We ran ωB97M-V//ωB97X-D3(BJ) on gaseous Zr(iPr)(OMe)2 (name: isopropyldimethoxozirconium) (remark: not checked against measurements) and found that its adiabatic electron affinity is 0.27 eV. We ran ωB97M-V//ωB97X-D3(BJ) on gaseous Al(nPr)Cl2 (name: dichloro(propyl)aluminium) (remark: not checked against measurements) and found that its adiabatic electron affinity is 0.73 eV and its anion vertical detachment energy is 1.82 eV. We ran ωB97M-V//ωB97X-D3(BJ) on gaseous GeCl(NEt2) (name: chloro(diethylamido)germanium) (remark: not checked against measurements) and found that its adiabatic electron affinity is 0.54 eV. When gaseous SnH2Et2 (name: diethyldihydridotin) is calculated with PBE0-D3(BJ)//ωB97X-D3(BJ) (remark: not checked against measurements; the ion is at best metastable), the adiabatic electron affinity is -0.58 eV and the anion vertical detachment energy is 0.91 eV. We ran ωB97M-V//ωB97X-D3(BJ) on gaseous BHEt (name: ethylhydridoboron) (remark: not checked against measurements; a ground state's spin is unsure) and found that its adiabatic electron affinity is 0.19 eV and its anion vertical detachment energy is 0.44 eV. We ran B2GP-PLYP-D3(BJ)//ωB97X-D3(BJ) on gaseous VS (name: vanadium monosulfide) (remark: not checked against measurements; a ground state's spin is unsure) and found that its adiabatic electron affinity is 1.20 eV and its anion vertical detachment energy is 1.28 eV. When gaseous SnH3Ph (name: trihydrido(phenyl)tin) is calculated with CCSD(T)//ωB97X-D3(BJ) (remark: not checked against measurements; the ion is at best metastable), the adiabatic electron affinity is -0.30 eV and the anion vertical detachment energy is 1.15 eV. We ran r2SCAN-D4//ωB97X-D3(BJ) on gaseous SiHBr3 (name: tribromosilane) (remark: not checked against measurements) and found that its adiabatic electron affinity is 1.12 eV and its anion vertical detachment energy is 2.78 eV. We ran B2GP-PLYP-D3(BJ)//ωB97X-D3(BJ) on gaseous P(OH)2 (name: dihydroxophosphorus) (remark: not checked against measurements; a ground state's spin is unsure) and found that its adiabatic electron affinity (the anion is in loosely held pieces) is 0.65 eV and its anion vertical detachment energy (the anion is in loosely held pieces) is 1.76 eV. We ran B2GP-PLYP-D3(BJ)//ωB97X-D3(BJ) on gaseous RhF (name: rhodium monofluoride) (remark: not checked against measurements; a ground state's spin is unsure) and found that its adiabatic electron affinity is 1.27 eV. We ran ωB97M-V//ωB97X-D3(BJ) on gaseous C2H3Cl (name: chloroethylene) (remark: not checked against measurements; the ion is at best metastable) and found that its adiabatic electron affinity (the anion is in loosely held pieces) is -0.13 eV. We ran ωB97M-V//ωB97X-D3(BJ) on gaseous HSCHCH2SH (remark: not checked against measurements) and found that its adiabatic electron affinity (the anion is in loosely held pieces) is 2.36 eV.